Calculated properties

Formula  Case  Theory  Remark  E_sub (no ZPE or thermal corrections) [kJ/mol]  ΔH_sub(298 K) estimated as ΔE_static − 2RT [kJ/mol]  ΔE_disp (D4 part of the static sublimation energy) [kJ/mol]
solid Pb(C15H27Si)2 (C15H27Si has SMILES Cc1c(C)c([Si](C)(C)C(C)(C)C)[c-](C)c1C)  molecular crystal, space group P21/c, 2 formula units per primitive cell, an ordered model of a disordered crystal  PBE0-D4//rev-vdW-DF2  the same calculation in rev-vdW-DF2 missed its lab check on differences between like compounds  136.7  131.7  162.3